Computed values

According to r²SCAN, CN3S4Y8 (R-3m) has an Y 4d electron count per atom (filled states) of 1.7, an occupied Y 4d band center relative to the Fermi level of -3.58 eV, a C 2p electron count per atom (filled states) of 3.4, an occupied C 2p band center relative to the Fermi level of -2.33 eV, a N 2p electron count per atom (filled states) of 4.2 and an occupied N 2p band center relative to the Fermi level of -3.74 eV.

At the r²SCAN level, CoSn (C2/m) shows a Co 3d electron count per atom (filled states) of 8.0, an occupied Co 3d band center relative to the Fermi level of -2.00 eV, a Sn 5s electron count per atom (filled states) of 1.4, an occupied Sn 5s band center relative to the Fermi level of -7.91 eV, a Sn 5p electron count per atom (filled states) of 2.8 and an occupied Sn 5p band center relative to the Fermi level of -3.82 eV.

At the r2SCAN+U level, Ac2CoRhO6 (P21/c) shows a Co 3d electron count per atom (filled states) of 7.1, an occupied Co 3d band center relative to the Fermi level of -3.37 eV, a Rh 4d electron count per atom (filled states) of 7.0, an occupied Rh 4d band center relative to the Fermi level of -3.29 eV, an Ac 6d electron count per atom (filled states) of 1.1 and an occupied Ac 6d band center relative to the Fermi level of -3.75 eV.

At the r²SCAN level, Ba12Cl5F19 (P-62m) shows a Ba 5p electron count per atom (filled states) of 5.9, a centroid of the occupied Ba 5p PDOS (E_VBM = 0) of -9.15 eV, a Cl 3p electron count per atom (filled states) of 5.8, a centroid of the occupied Cl 3p PDOS (E_VBM = 0) of -0.44 eV, a F 2p electron count per atom (filled states) of 5.8 and a centroid of the occupied F 2p PDOS (E_VBM = 0) of -1.56 eV.

At the r2SCAN+rVV10 level, C11H13ClN2O (P-1) shows a C 2p electron count per atom (filled states) of 2.8, a centroid of the occupied C 2p PDOS (E_VBM = 0) of -4.76 eV, a H 1s electron count per atom (filled states) of 0.6, a centroid of the occupied H 1s PDOS (E_VBM = 0) of -5.53 eV, an O 2p electron count per atom (filled states) of 4.7 and a centroid of the occupied O 2p PDOS (E_VBM = 0) of -5.19 eV.

According to r²SCAN, FeHoSi (P4/nmm) has a Ho 5d electron count per atom (filled states) of 2.2, an occupied Ho 5d band center relative to the Fermi level of -2.24 eV, a Fe 3d electron count per atom (filled states) of 6.7, an occupied Fe 3d band center relative to the Fermi level of -2.75 eV, a Si 3p electron count per atom (filled states) of 3.3 and an occupied Si 3p band center relative to the Fermi level of -2.79 eV.

At the r²SCAN level, CaO6RaSeSr (F-43m) shows a Se 4p electron count per atom (filled states) of 1.4, a centroid of the occupied Se 4p PDOS (E_VBM = 0) of -5.85 eV, an O 2p electron count per atom (filled states) of 5.1 and a centroid of the occupied O 2p PDOS (E_VBM = 0) of -2.06 eV.

At the r2SCAN+rVV10 level, C3H9In (R-3) shows an In 5s electron count per atom (filled states) of 0.9, a centroid of the occupied In 5s PDOS (E_VBM = 0) of -3.74 eV, an In 5p electron count per atom (filled states) of 1.2, a C 2p electron count per atom (filled states) of 3.7, a centroid of the occupied C 2p PDOS (E_VBM = 0) of -3.23 eV and a H 1s electron count per atom (filled states) of 0.8.